Relaxed structures from a DFT study of the aqueous cleavage of the Si-N bond of Si(CH3)2(NH2)-NHSiH3 (a cluster model of SiCN) by H2F3⁻; 3 further explicit waters

They can include metastable forms and fragments. Learned potentials proposed many of the starting structures.

The reactants' complex (2 C, 3 F, 20 H, 2 N, 3 O and 2 Si atoms, charge -1, singlet), relaxed in B3LYP-D4 in a continuum of water:
32
pbc="F F F"
C 0.398 -1.376 -1.757
Si 1.119 0.064 -0.848
C 1.829 1.393 -1.919
N -0.339 0.83 -0.015
N 2.183 -0.413 0.404
Si 3.646 0.279 1.007
F -3.824 2.272 0.144
F -1.46 -0.944 1.676
F -2.67 1.133 -1.487
O -3.04 -1.408 -0.447
O 0.628 -2.482 1.962
O -3.047 1.031 2.53
H -0.405 -1.049 -2.437
H -0.022 -2.114 -1.056
H 1.179 -1.872 -2.354
H 2.136 2.271 -1.329
H 1.076 1.719 -2.654
H 2.708 1.02 -2.468
H -0.102 1.702 0.471
H -1.129 1.039 -0.665
H 1.808 -1.188 0.975
H 4.531 -0.802 1.51
H 4.327 1.012 -0.086
H 3.429 1.235 2.129
H -0.743 0.174 0.706
H -3.297 1.754 -0.633
H -2.948 -0.544 -0.9
H -2.474 -1.308 0.354
H 0.495 -3.248 1.386
H -0.2 -1.938 1.862
H -3.324 1.469 1.7
H -2.468 0.286 2.239

The products' complex (2 C, 3 F, 20 H, 2 N, 3 O and 2 Si atoms, charge -1, singlet), relaxed in B3LYP-D4 in a continuum of water:
32
pbc="F F F"
C -0.017 2.719 -0.825
Si -1.198 1.359 -0.322
C -2.611 0.763 -1.393
N 0.034 -0.005 -1.231
N -0.161 -2.307 2.11
Si -1.725 -2.616 1.419
F -2.177 2.363 0.68
F 2.662 -0.197 -0.149
F -0.823 0.463 1.044
O 1.992 -2.74 0.235
O 3.397 1.653 -1.829
O 1.854 0.83 2.119
H 0.894 2.664 -0.204
H 0.3 2.608 -1.874
H -0.456 3.718 -0.693
H -2.968 -0.212 -1.017
H -2.295 0.611 -2.437
H -3.46 1.461 -1.378
H 0.141 0.193 -2.229
H -0.342 -0.955 -1.164
H 0.06 -2.818 2.965
H -2.843 -1.85 2.034
H -1.704 -2.3 -0.029
H -1.992 -4.065 1.596
H 0.987 -0.038 -0.826
H 2.199 0.445 1.269
H 1.244 -2.658 0.874
H 2.273 -1.805 0.076
H 3.121 0.947 -1.182
H 2.639 2.255 -1.864
H 0.893 0.839 1.983
H 0.083 -1.324 2.241

An intermediate (2 C, 3 F, 20 H, 2 N, 3 O and 2 Si atoms, charge -1, singlet), relaxed in B3LYP-D4 in a continuum of water:
32
pbc="F F F"
C 2.339 -1.988 -1.074
Si 1.638 -0.607 -0.005
C 2.529 1.051 0.022
N 0.614 0.08 -1.694
N 0.054 -0.798 0.747
Si -0.22 -1.748 2.168
F 2.378 -1.173 1.487
F -3.382 1.467 -0.851
F -3.424 1.655 1.442
O -2.31 -0.952 -1.241
O -0.665 1.859 1.67
O -0.911 2.633 -1.037
H 3.046 -2.626 -0.524
H 1.524 -2.629 -1.452
H 2.86 -1.576 -1.954
H 3.377 1.052 0.723
H 2.909 1.315 -0.978
H 1.838 1.853 0.327
H 1.259 0.237 -2.471
H -0.096 -0.58 -2.022
H -0.755 -0.795 0.116
H 0.345 -3.123 2.122
H 0.278 -1.094 3.405
H -1.696 -1.89 2.306
H -3.428 1.568 0.376
H -0.699 2.495 -0.088
H -2.745 -0.074 -1.119
H -2.947 -1.593 -0.892
H -0.373 0.956 1.395
H -1.641 1.788 1.727
H -1.818 2.265 -1.107
H 0.124 0.973 -1.524

An intermediate (2 C, 3 F, 20 H, 2 N, 3 O and 2 Si atoms, charge -1, singlet), relaxed in B3LYP-D4 in a continuum of water:
32
pbc="F F F"
C 1.036 -0.978 -2.435
Si 1.24 -0.337 -0.69
C 2.498 -0.963 0.541
N -0.091 -1.74 -0.03
N 0.007 0.879 -0.007
Si 0.49 2.6 0.201
F 2.185 1.039 -1.206
F -2.281 0.906 -1.303
F -0.96 -0.307 2.25
O 0.648 1.108 3.715
O -2.48 -1.598 -1.895
O -3.28 0.438 1.152
H 1.915 -0.736 -3.05
H 0.162 -0.491 -2.9
H 0.865 -2.065 -2.47
H 2.608 -2.057 0.472
H 2.16 -0.735 1.566
H 3.485 -0.5 0.397
H 0.328 -2.673 -0.046
H -0.405 -1.546 0.934
H -0.347 0.509 0.912
H -0.603 3.208 0.997
H 0.558 3.255 -1.118
H 1.753 2.691 0.955
H -2.425 -0.613 -1.728
H -0.883 0.875 -0.604
H 0.257 1.992 3.753
H 0.006 0.569 3.174
H -0.937 -1.785 -0.621
H -2.077 -1.728 -2.765
H -2.456 0.151 1.615
H -2.977 0.634 0.234

An intermediate (2 C, 3 F, 20 H, 2 N, 3 O and 2 Si atoms, charge -1, singlet), relaxed in B3LYP-D4 in a continuum of water:
32
pbc="F F F"
C 1.687 -1.846 -1.698
Si 1.094 -0.321 -0.7
C 2.199 1.001 -1.541
N -0.098 -1.523 0.392
N 0.232 1.235 0.49
Si -0.816 2.416 -0.326
F 2.183 -0.495 0.668
F -0.327 -0.05 -1.703
F -1.153 -0.061 2.571
O 1.366 -0.438 3.341
O -2.927 -0.944 -1.291
O -3.43 -0.237 1.368
H 0.949 -2.665 -1.745
H 2.618 -2.266 -1.277
H 1.907 -1.554 -2.739
H 3.206 0.573 -1.688
H 2.331 1.936 -0.972
H 1.815 1.273 -2.539
H -0.554 -1.097 1.216
H -0.838 -1.928 -0.186
H 1.05 1.7 0.894
H -0.967 3.603 0.556
H -2.145 1.815 -0.539
H -0.207 2.855 -1.596
H -2.041 -0.583 -1.492
H -0.278 0.843 1.306
H 0.406 -0.297 3.15
H 1.763 -0.472 2.449
H 0.463 -2.303 0.74
H -3.094 -0.676 -0.358
H -2.565 -0.14 1.861
H -3.831 0.644 1.386
